- Hf(CH2)(CH3)Cp2 adsorbed on Hf/N-terminated HfN(100): rev-vdW-DF2 shortest C-Hf distance (adsorbate C, surface Hf) 2.35 angstrom, shortest H-Hf distance (adsorbate H, surface Hf) 2.33 angstrom, r_max(Hf–C), adsorbate-internal bonds 2.55 angstrom, longest C-C bond length in the adsorbate 1.43 angstrom
- hexafluoroacetylacetone (enol) adsorbed on hydroxylated monoclinic HfO2(-111), with 2.3 terminal OH, 2.3 bridging OH and 2.3 H2O per nm², intact molecule, surface coverage 0.76 nm^-2: r2SCAN+rVV10 (remark: at best metastable, as a reacted form is lower in r2SCAN+rVV10; a bond of the surface opens) shortest adsorbate–surface C–Hf distance 2.57 angstrom, shortest adsorbate–surface C–O distance 1.39 angstrom, shortest H-bond distance r(H···O), surface-donated 1.64 angstrom, largest change in C–C bond distance upon adsorption 0.152 angstrom, largest Δr(C–O) upon adsorption 0.103 angstrom, largest Δr(C–F) upon adsorption 0.026 angstrom